Computed values

When Ni8AlSi2 (Immm) is calculated with r2SCAN, the plasma frequency is 3.62 eV, the rms Fermi velocity is 3.48 ×10⁵ m/s, the resistivity times mean free path is 14.1 ×10⁻¹⁶ Ω m², the lowest plasma frequency is 3.04 eV, the highest plasma frequency is 4.47 eV and the resistivity times mean free path along best axis is 9.45 ×10⁻¹⁶ Ω m².
We ran r²SCAN+rVV10 on Sr2BiSb2 (Immm) and found that its plasma frequency is 4.36 eV, its rms Fermi velocity is 7.70 ×10⁵ m/s, its resistivity times mean free path is 22.6 ×10⁻¹⁶ Ω m², its lowest plasma frequency is 1.12 eV, its highest plasma frequency is 6.70 eV and its resistivity times mean free path along best axis is 10.5 ×10⁻¹⁶ Ω m².